When the band of the Si-O stretch of OH bonded to Si (mixed with the bend of OH bonded to Si; motion of the slab's own bonds; 5 modes per cell) at the reacting site before the step O-H* + GaMe3 → O-GaMe2* + CH4 on α-cristobalite SiO2(101) with a single-silanol density of 4.9 nm⁻² (supercell cross-section 1.6 nm²) is calculated with rev-vdW-DF2 (remark: not checked against measurements), the integrated IR absorption intensity per cell, polarised along the surface normal is 320 km/mol.